First-principles data

At the r2SCAN+rVV10 level, Y4Bi3Te (I4/mmm) shows a bulk elastic modulus of 63 GPa.